First-principles data

Al5 As3 P1 Sb1 (Cm, monoclinic) was studied in DFT-PBEsol, where its Vickers hardness (empirical estimate) equals 5.722 GPa, its longitudinal speed of sound in a polycrystal equals 5.778 km/s, its transverse speed of sound in a polycrystal equals 3.237 km/s and its elastic Debye temperature equals 374.3 K.
Within SCAN+rVV10, a neutral Sb antisite on the Tl site (site 1 of 2) in Sb1 Se2 Tl1 (P1, triclinic) (vs. pure elements, 32 atoms/cell) (remark: doubtful: it includes the strain energy of another functional's geometry) is found to have a defect formation energy of 1.62 eV.